Simulation summary

Crystal  Space group  System  Functional  Remark  Result
P2O5-SiO2 glass with an atomic ratio Si:P of 8:1 (model composition Si₃₂P₄O₇₄)  -  reaction P=O + HCl → P(Cl)-OH of one molecule with one P=O bond, for a typical P=O bond of 1.45 Å, d(P–O) = 1.45, 1.57, 1.57, 1.58 Å at the attacked P, doubly bonded O coordinated to 1 P  rev-vdW-DF2 on r²SCAN+rVV10 geometries  not checked against measurements; the glass is a bond-switching model  energy of the molecule beside the bond before it reacts (relative to the free gas and the empty glass) -0.09 eV
reaction of Ru(cymene)(chd) with CH₃ in the gas phase to form Ru(cyclo[C(CH(CH₃)₂)CHCHC(CH₂)CHCH])(chd) + CH₄  -  chd: 1,3-cyclohexadiene, cymene: p-cymene  ωB97X-D3(BJ)  -  activation entropy at 298 K and 1 bar (from separated reactants, doublet path) -148.6 J/(mol K); zero-point contribution to the activation enthalpy (from separated reactants, doublet path) -2.2 kJ/mol
rhombohedral dibismuth triselenide  -  molybdenum incorporated on the bismuth sublattice, μ_i = μ_i(pure element) for every species  r²SCAN+rVV10 with HSE06 band edges  not checked against measurements  formation energy with Fermi level in mid gap 0.51 eV; most stable charge with Fermi level in mid gap 0.00 e
HfO2  Pca21  C on O's site next to Si on Hf's site, charge +1, spin 1/2, on the O site with 4 Hf at a mean 2.18 Å, about C1 symmetry  r²SCAN on HSE06 geometries  the electron may be partly the host's own  net spin on all the C atoms 0.72 electrons; net spin on all the Hf atoms 0.04 electrons; net spin on all the O atoms 0.22 electrons; net spin on all the Si atoms 0.02 electrons
amorphous In-Ga-Zn oxide (In:Ga:Zn = 2:2:1)  -  O atom (of a hydroxyl; neighbours In at 2.32 Å (which has 6 O), In at 2.34 Å (5 O), In at 2.35 Å (6 O); H at 0.989 Å; 0.99 Å from the defect) at interstitial H (charge +1; as a hydroxyl; nearest metals In at 2.7 Å, Zn at 2.9 Å, In at 3.0 Å, Zn at 3.0 Å and In at 3.0 Å)  DFT (r2SCAN)  such values missed their lab check; a learned potential made the glass; includes a lasting rearrangement of the glass  quadrupole coupling C_Q of ¹⁷O -4.42 MHz; field-gradient asymmetry η 0.44
near-interface carbon interstitial in Al₂O₃/4H-SiC(0001)  -  d = 3.1 Å into a-Al₂O₃, interface 1 (4H-SiC Si face, (0001)), 1Al+2O bonded at charge +2, 4Al bonded at charge -4  DFT (r2SCAN)  one site in one model; includes a wider rearrangement of the stack; the defect moves or rebonds away from this site; not converged with the cell's size; its depth differs with its charge; the same calculation in HSE06 missed its lab check  transition level above valence band of 4H-SiC (-3/-4) 1.89 eV
a 2-atom Mg cluster on TiN(111), with a full layer of F in the places of the next N  -  unreacted with the surface  RPBE  the same calculation in r2SCAN+rVV10 missed its lab check; an idealized termination  energy of the heaped or upright form less the flat-lying form -0.16 eV
a Si dangling bond (backed by two N and one O) with added S near the interface of Si4O5N2 on Si(001)  -  1.9 Å into the amorphous Si4O5N2 from interface 1  DFT (r2SCAN)  one site in one model; the site was built around H, so may be tight; a lower structure may be missing; not checked against measurements  binding energy (positive if bound) relative to a free S atom (charge 0 before and after) 3.58 eV; binding energy (positive if bound) relative to a free S atom (charge -1 before and after) 4.79 eV; binding energy (positive if bound) relative to a free S atom (Fermi level at the VBM of Si) 2.89 eV; binding energy (positive if bound) relative to a free S atom (Fermi level at mid-gap of Si) 3.50 eV; binding energy (positive if bound) relative to a free S atom (Fermi level at the CBM of Si) 4.18 eV
the first transition state in the aqueous cleavage of the Cd-Se bond of Cd(OH)(H2O)2-SeH (a cluster model of CdSe) by HF  -  3 further explicit waters, etchant at 1 mol/L, a path on which the metal first binds the new group; at this point: Cd-F forms  B3LYP-D4/C-PCM  -  Cd-Se distance (bond to the leaving group) 2.591 Å; magnitude of the imaginary frequency 65 cm-1; Cd-F distance (forming bond) 2.743 Å; angle between the forming bond and the bond to the leaving group 98 degrees
SiO₂ glass of ordinary density modelled by the bond-switching method  -  one HF molecule, most stable site in a single supercell, center 2.64 Å from the nearest unperturbed host atom, shortest guest–host distance d(H–O) = 1.75 Å, static  r²SCAN+rVV10  the glass is a bond-switching model  Bader charge of the molecule -0.04 e; bond length in the molecule 0.948 Å; largest displacement of an atom of the glass 0.12 Å; strain energy of the glass 0.06 eV
clean Co(0001)  -  B atom (in BH2; bonded to 2 H, and to 3 Co of the surface) of the adsorbed product of the step BH3 → BH2* + H*, surface coverage 1.19 nm⁻²  r²SCAN on r²SCAN+rVV10 geometries  the product may have lower forms  Bader charge of B (ground state) 0.81 e; Bader charge of B (with the core hole, counting its charge) -0.61 e; adsorbate's gain of Bader electrons with the core hole (which overstates the charge transfer) 1.32
zinc-blende SiGe  F-43m  Mn on Si's site, an ordered alloy, charge -1, spin 2, about Cs symmetry, nucleus: Ge with 3 Si at 2.37 to 2.39 Å and 1 Mn at 2.52 Å, 2.52 Å from the atom with the most spin  r²SCAN on HSE06 geometries  may be spin-contaminated; the isotropic part lacks core polarization  isotropic ⁷³Ge hyperfine coupling a 12.0 MHz; axial ⁷³Ge hyperfine coupling b (A∥ = a + 2b) 2.64 MHz